We ran DFT (r2SCAN) on monoclinic GaGeTe3 in P21/m and found that its average DOS within approximately ±0.2 eV of the Fermi level is 0.368 states/eV per atom.
We ran DFT (PBEsol) on tetragonal LiNiGa6 in P4/mmm and found that its bulk modulus B is 64 GPa.